crystal	space group	method	result
Nb₆PdAu	Pm3̄	r²SCAN+rVV10	density 10.28 g/cm³; energy above competing phases 18 meV/atom; cohesive energy 6.26 eV/atom; states at Fermi level 1.39 per eV per atom
KLaO₂	R3̄m	a calculation of effective masses (r²SCAN on HSE06's structure, without spin-orbit coupling)	hole mass in the lightest direction 2.30 mₑ; hole mass in the heaviest direction 8.73 mₑ; holes' distance to the next band at their edge 0.02 eV; electrons' least distance to the next band, among the states near their edge 1.43 eV; holes' least distance to the next band, among the states near their edge 0.00 eV
Li₃La₇(BO₃)₈	P1	HSE06	calculated band gap 6.5 eV
K₂Na₆Ni₃Ga₄	P3̄m1	r²SCAN+rVV10	volume 30 Å³/atom